Task: estimate the r2SCAN result for the TiW3 (221) surface [Fm-3m, no. 225].
Answer: E_surf 3.3 J/m2

Task: estimate the r2SCAN result for the Al5C3N (10-10) surface [P63/mmc, no. 194].
Answer: E_surf 1.8 J/m2

Task: estimate the r2SCAN result for the Y4GeS3 (01-18) surface [R-3m, no. 166].
Answer: E_surf 0.7 J/m2

Q: What does r2SCAN+rVV10 give for the sodium tetrachlorogallate (102) surface [P212121, no. 19] (remark: perhaps lowered by a distortion)?
A: The E_surf is 0.2 J/m2.

Task: estimate the r2SCAN result for the Mn3Al5 (116) surface [I4/mmm, no. 139].
Answer: E_surf 1.5 J/m2

Task: estimate the r2SCAN result for the NiIr14 (100) surface [P42/mnm, no. 136] (no spin) (remark: perhaps lowered by a distortion).
Answer: E_surf 2.0 J/m2

Q: What does r2SCAN give for the (21-31) surface of β-Nb2C [P-31m]?
A: The E_surf is 3.0 J/m2.

Task: estimate the r2SCAN+U result for the Sc2In4O9 (0001) surface [P-3c1, no. 165].
Answer: E_surf 1.4 J/m2

Task: estimate the r2SCAN result for the Mg3ZnN (210) surface [Pm-3m, no. 221].
Answer: E_surf 1.1 J/m2

Task: estimate the r2SCAN result for the LiIr4Al3 (116) surface [I4/mmm, no. 139].
Answer: E_surf 2.6 J/m2

Task: estimate the r2SCAN result for the C36 MgNi2 (10-12) surface.
Answer: E_surf 1.9 J/m2

Task: estimate the r2SCAN result for the Co4Rh (20-1) surface [P21/m, no. 11].
Answer: E_surf 2.2 J/m2